compound, space group, system, functional, remark, result, experiment
KHfO3, C2/c, "(110) surface, 7.7 Å film", LAK, -, ionization energy 4.42 eV, -
Bi3La7N2, #65, "(1 0 0) surface, 7.7 Å thick film", HISS, doubtful: it includes the strain energy of another functional's geometry, specific surface energy 0.68 J m-2, -
MgPb3S2Se2, #166, -, GGA-PBEsol, -, bulk modulus 60 GPa, -
K2FeCuC6N6, P-1, "neutral K vacancy, 32-atom cell, from the pure elements", GGA-PBEsol, -, formation energy 3.88 eV, -
GaNbZr, #139, -, r²SCAN, -, density of states within about 0.4 eV of the Fermi energy 0.751 states/eV per atom, -
Al2As3Ga, #6, "point defect Al_As^{0} (site 6 of 6), 24-atom supercell, referenced to the pure elements", GGA-PBEsol, doubtful, formation energy 3.07 eV, -
RhSSb, #198, "(0 0 1) surface, 12.0 Å thick film", LDA, -, conduction band minimum below the vacuum level 4.85 eV, -
Ag2Cu3In, #156, -, r²SCAN+D3(BJ), -, density of states within about 0.4 eV of the Fermi energy 0.299 states/eV per atom, -
MoPd7, #139, -, MEAM (force field), -, VRH shear modulus G 55.56 GPa; polycrystalline Young's modulus (Hill) 153.1 GPa; C11 248.7 GPa; C12 184.3 GPa; C13 189.4 GPa; C33 252.6 GPa, -
Mo2S3Te, #26, -, sX-LDA, -, computed bandgap energy 0.96 eV, -
AuHfPt2, #123, "(1 1 0) surface, 12.2 Å thick film", r²SCAN, -, average nearest-neighbor distance 2.754 Å; film thickness measured between the outermost atomic centers 10.16 Å; closest atom–atom distance 2.701 Å, -
CrNi6Sn, #123, "point defect Mn_Cr, 1/4 substitution", r²SCAN, -, highest spin magnetic moment among all atomic sites 3.707 μB, -
InSnBi, P3m1, -, MACE-MPA-0 (machine-learned potential), -, atomic volume 31.5 Å³/atom, -
Bi3InTe6, #8, "point defect Zr_Bi (site 3 of 3), 1/9 substitution", r²SCAN+D3(BJ), -, highest spin magnetic moment among all atomic sites 0.084 μB, -
BNZr2, #63, "(0 0 1) surface, 8.0 Å thick film", GGA-PBEsol, -, specific surface energy 2.84 J m-2, -
AlTaTi, #194, "(10-10) surface, 11.8 Å thick film", HSE12, doubtful: it includes the strain energy of another functional's geometry, specific surface energy 2.75 J m-2, -
HfGeO4, P-421m, "(100) surface, 6.9 Å film", LDA, -, computed bandgap energy 3.11 eV, -
InMg2Y3Zn3, #38, -, OFR2, doubtful: it includes the strain energy of another functional's geometry, formation enthalpy -0.40 eV/atom, -
HNbSe2, #160, -, evGW0@PBEsol, -, computed bandgap energy 2.11 eV, -
Cr5V3, #123, "(1 1 0) surface, 4.0 Å thick film", r²SCAN, -, workfunction 4.75 eV, -
AsIn2Sb, #6, "point defect V_In^{0} (site 6 of 6), 24-atom supercell, referenced to the pure elements", GGA-PBEsol, -, formation energy 2.64 eV, -
Cu2F6La, #12, "(0 1 0) surface, 4.1 Å thick film", r²SCAN, -, average nearest-neighbor distance 1.997 Å; film thickness measured between the outermost atomic centers 3.026 Å; closest atom–atom distance 1.920 Å, -
AlSb, #136, "(1 0 0) surface, 11.2 Å thick film", HSE, -, conduction band minimum below the vacuum level 4.60 eV, "AlSb (zincblende, F-43m): electron affinity = 3.6 eV (300 K)"
As2S2Se, #14, "2D slab, number of layers: 2", r²SCAN+D3(BJ), -, conduction band minimum below the vacuum level 3.88 eV, -